Calculated properties

K–Re pair (neutral atoms, isolated), lowest state found, referenced to the free atoms
functional: scalar-relativistic Hartree-Fock
remark: not checked against measurements; lacks spin-orbit coupling, which matters here
interatomic potential energy U(r) at r = 1 Å: 150.7 eV
interatomic potential energy U(r) at r = 1.1 Å: 99.11 eV
interatomic potential energy U(r) at r = 1.2 Å: 67.22 eV
interatomic potential energy U(r) at r = 1.3 Å: 46.76 eV
interatomic potential energy U(r) at r = 1.4 Å: 32.87 eV
interatomic potential energy U(r) at r = 1.5 Å: 23.43 eV

an isolated pair of neutral B and La atoms, lowest electronic state found, relative to the separate atoms
functional: scalar-relativistic LDA
remark: not checked against measurements
interatomic potential energy U(r) at r = 1.6 Å: -0.537 eV
interatomic potential energy U(r) at r = 1.8 Å: -2.836 eV
interatomic potential energy U(r) at r = 2 Å: -3.505 eV

Be–Au pair (neutral atoms, isolated), lowest state found, referenced to the free atoms
functional: scalar-relativistic PBE0
remark: not checked against measurements
interatomic potential energy U(r) at r = 1.6 Å: -0.107 eV
interatomic potential energy U(r) at r = 1.8 Å: -1.847 eV

Ti–Xe pair (neutral atoms, isolated), lowest state found, referenced to the free atoms
functional: scalar-relativistic PBE0
remark: not checked against measurements
interatomic potential energy U(r) at r = 0.25 Å: 11873.1 eV
interatomic potential energy U(r) at r = 0.3 Å: 7640.1 eV
interatomic potential energy U(r) at r = 0.35 Å: 5164.9 eV
interatomic potential energy U(r) at r = 0.4 Å: 3639.2 eV
interatomic potential energy U(r) at r = 0.45 Å: 2653.0 eV
interatomic potential energy U(r) at r = 0.5 Å: 1960.2 eV